Calculated properties

formula; case; functional; remark; quadrupole coupling C_Q of ¹⁷O [MHz]
a-InGaZnO₄ obtained at a quenching rate of 270 K ps⁻¹; "O atom (bonded to 2 Ga and 1 Zn; 3.11 Å from the defect) at an O vacancy (charge 0; the missing O was bonded to 2 Ga and 1 Zn; nearest metals Zn at 1.6 Å, Ga at 1.8 Å, Ga at 1.8 Å, Zn at 3.2 Å and In at 3.4 Å)"; LAK on r2SCAN geometries; "such values missed their lab check; a learned potential made the glass"; 4.47